1. C on N's site in a stack of amorphous HfO2 between TiN(001) electrodes, in the electrode's outer plane at interface 1, at a site bonded to 5 Ti, 8.6×10¹³ per cm²: LAK (remark: one site in one model; only its sign was checked against measurements) shift of the electron barrier (positive if the effective work function rises) 0.04 eV
2. Sc in place of Al in the a-Al₂O₃ stack between Mo(110) electrodes, with an added 6.2 O/nm², 2.4 Å off the electrode's outermost plane at interface 1, site: 5 O, 8.9×10¹³ per cm²: LAK (remark: one site in one model; only its sign was checked against measurements) shift of the electron barrier (positive if the effective work function rises) 0.05 eV